Simulation summary

## monoclinic Ti4Si3Ge in P2/m, +3% uniaxial deformation along [100]
PBEsol results
density of states within about 0.2 eV of the Fermi energy: 0.550 states/eV per atom
elastic strain energy: 4.641 meV/atom
tension-positive uniaxial stress: 3.217 GPa

## tetragonal Sn3Ga5 in P4/mmm
HSE06 results
remark: doubtful: it relaxed to a cell whose proportions differ from the given one's by over 8%
density of states within about 0.2 eV of the Fermi energy: 0.376 states/eV per atom

## rhombohedral In4NPSb2 in R3m, -1.5% (0001) biaxial strain
r²SCAN results
density of states within about 0.2 eV of the Fermi energy: 0.152 states/eV per atom
elastic strain energy: 4.083 meV/atom
mean in-plane stress (negative in compression): -1.496 GPa

## monoclinic Rh4Co4W in Cm
HSE06 results
density of states within about 0.2 eV of the Fermi energy: 0.428 states/eV per atom
electron spin polarization in an energy window around EF: -29.74 %
max. atomic spin moment ms: 2.226 μB

## Mg3RuPd2Pb3 in P-62m
r²SCAN results
density of states within about 0.2 eV of the Fermi energy: 0.448 states/eV per atom

## MgLaCu2 in Fm-3m
PBEsol results
density of states within about 0.2 eV of the Fermi energy: 0.802 states/eV per atom
avg. Fermi velocity vF: 4.027 10⁵ m/s

## ZrNb3MoN5 in Imm2
WC results
density of states within about 0.2 eV of the Fermi energy: 0.345 states/eV per atom

## trigonal Al2CuRh3 in P3m1
r²SCAN results
density of states within about 0.2 eV of the Fermi energy: 0.492 states/eV per atom
G_VRH: 86.51 GPa
polycrystalline Young's modulus (Hill): 225.2 GPa
elastic constant C11: 331.3 GPa
elastic constant C12: 114.0 GPa
elastic constant C13: 110.9 GPa

## Ti5Zr in Amm2
PBEsol results
density of states within about 0.2 eV of the Fermi energy: 1.203 states/eV per atom

## monoclinic AsAl3N3Sb in Cm, cell parameters taken from InAl3N3Sb
optB88-vdW results
density of states within about 0.2 eV of the Fermi energy: 0.114 states/eV per atom

## tetragonal ZnMo in I4/mmm, +2% (100) biaxial strain
PBEsol results
density of states within about 0.2 eV of the Fermi energy: 0.387 states/eV per atom
elastic strain energy: 11.15 meV/atom
mean in-plane stress (negative in compression): 5.879 GPa

## cubic MoWNbTa in F-43m
r²SCAN results
density of states within about 0.2 eV of the Fermi energy: 0.652 states/eV per atom
avg. Fermi velocity vF: 7.301 10⁵ m/s

## monoclinic Co2W in C2/m
vdW-DF-C09 results
density of states within about 0.2 eV of the Fermi energy: 1.108 states/eV per atom

## trigonal SnNbS2Se2 in P-3m1, +0.5% (0001) biaxial strain
rev-vdW-DF2 results
density of states within about 0.2 eV of the Fermi energy: 0.384 states/eV per atom
elastic strain energy: 0.461 meV/atom
mean in-plane stress (negative in compression): 0.751 GPa

## TaZrHfS6, sheet
PBEsol results
density of states within about 0.2 eV of the Fermi energy: 0.309 states/eV per atom

## cubic Co4NiTa in F-43m
optB88-vdW results
density of states within about 0.2 eV of the Fermi energy: 1.792 states/eV per atom
electron spin polarization in an energy window around EF: -65.77 %
max. atomic spin moment ms: 0.944 μB

## TiPdS2 in P-6m2
HSE06 results
density of states within about 0.2 eV of the Fermi energy: 0.711 states/eV per atom
avg. Fermi velocity vF: 2.719 10⁵ m/s
G_VRH: 32.80 GPa
polycrystalline Young's modulus (Hill): 88.57 GPa
elastic constant C11: 120.0 GPa
elastic constant C12: 59.21 GPa

## tetragonal InFe6Sb in P4/mmm, +1.2% (001) biaxial strain
HSE12 results
density of states within about 0.2 eV of the Fermi energy: 0.267 states/eV per atom
electron spin polarization in an energy window around EF: -44.37 %
max. atomic spin moment ms: 3.260 μB

## orthorhombic Ga3Ba2Ge in Imm2, cell parameters taken from Ba2Si3Ge
LDA results
density of states within about 0.2 eV of the Fermi energy: 0.618 states/eV per atom

## orthorhombic In3Se in Imm2, cell parameters taken from In3Te
vdW-DF3-opt2 results
density of states within about 0.2 eV of the Fermi energy: 0.344 states/eV per atom
avg. Fermi velocity vF: 8.144 10⁵ m/s

## Ta2WGe2 in P4/mbm, +1.5% biaxial strain in the (001) plane
r²SCAN+SOC results
density of states within about 0.2 eV of the Fermi energy: 0.526 states/eV per atom
elastic strain energy: 7.206 meV/atom
mean in-plane stress (negative in compression): 4.734 GPa

## monoclinic CoNbTa2Zr2 in C2/m, +2% uniaxial deformation along [001]
HSE06 results
density of states within about 0.2 eV of the Fermi energy: 0.364 states/eV per atom

## Hf2SnO in Fdd2, at 6 GPa
PBEsol results
density of states within about 0.2 eV of the Fermi energy: 0.271 states/eV per atom

## monoclinic Sn4Cu2Ag in C2/m
HISS results
density of states within about 0.2 eV of the Fermi energy: 0.313 states/eV per atom